Formula & Symmetry & System & Functional & Remark & a$_{iso}$(²⁷Al) [MHz] & b(²⁷Al) = (A$_{∥}$ − A$_{iso}$)/2 [MHz] \\
\hline
aluminum nitride (AlN) & - & O-O pair (O$_{N}$–O$_{N}$), charge +1, spin 1/2, about Cs symmetry, nucleus: Al with 3 N at 1.85 to 1.88 Å and 1 O at 1.87 Å, 3.21 Å from the atom with the most spin, mean of 2 alike & PBEsol on HSE06 geometries & this charge is never the stable one; the isotropic part lacks core polarization & 34.5 & 1.80 \\
theta-aluminum oxide & - & F-H pair (F$_{O}$–H$_{i}$), charge -1, spin 1/2, on the O site with 3 Al at a mean 1.83 Å, about C1 symmetry, nucleus: Al with 6 O at 1.79 to 2.03 Å, 3.24 Å from the atom with the most spin & r2SCAN on HSE06 geometries & this charge is never the stable one; the isotropic part lacks core polarization & 75.3 & 2.62 \\
zirconium orthosilicate (ZrSiO$_{4}$) & I4$_{1}$/amd & Al incorporated on the Si sublattice (Al$_{Si}$), charge +1, spin 1, about C2 symmetry, nucleus: Al with 4 O at 1.68 to 1.79 Å, part of the defect, 1.79 Å from the atom with the most spin & HSE06 hybrid DFT & a lower, rearranged state exists; the isotropic part lacks core polarization & -22.5 & 0.81 \\
low quartz (silicon dioxide) & - & Al-Li pair (Al$_{Si}$–Li$_{i}$), charge -1, spin 1/2, about C1 symmetry, nucleus: Al with 4 O at 1.70 to 1.76 Å and 1 Li at 2.56 Å, part of the defect, 5.06 Å from the atom with the most spin & DD-PBE0 on HSE06 geometries & this charge is never the stable one; the isotropic part lacks core polarization & 0.10 & 0.17 \\
hexagonal lanthana & - & Al-Ge pair (Al$_{La}$–Ge$_{La}$), charge 0, spin 1/2, about C1 symmetry, nucleus: Al with 4 O at 1.77 to 1.86 Å, part of the defect, 3.21 Å from the atom with the most spin & PBEsol on HSE06 geometries & this charge is never the stable one; the isotropic part lacks core polarization & 9.55 & 1.52 \\
3C-silicon carbide & F$\bar{4}$3m & Al-C pair (Al$_{Si}$–C$_{Si}$), 3C polytype, charge 0, spin 1/2, about Cs symmetry, nucleus: Al with 4 C at 1.95 to 2.19 Å, part of the defect, 2.19 Å from the atom with the most spin & PBEsol on HSE06 geometries & the isotropic part lacks core polarization & -13.6 & 8.39 \\
beta-gallium(III) oxide & C2/m & Al-Ca pair (Al$_{Ga}$–Ca$_{Ga}$), charge 0, spin 1/2, on the Ga site with 6 O at a mean 2.00 Å and the Ga site with 6 O at a mean 2.00 Å, about C1 symmetry, nucleus: Al with 6 O at 1.88 to 1.96 Å, part of the defect, 1.96 Å from the atom with the most spin & r2SCAN on HSE06 geometries & the isotropic part lacks core polarization & -15.5 & 0.87 \\